[r2SCAN] wurtzite AlP (P63mc), (11-20) surface, 7.7 Å film: CBM depth below vacuum = 3.8 eV
[r2SCAN+D3(BJ)-ATM] Ca2SrTe3 (Immm), (010) surface plane, 12.8 Å thin film: CBM depth below vacuum = 2.7 eV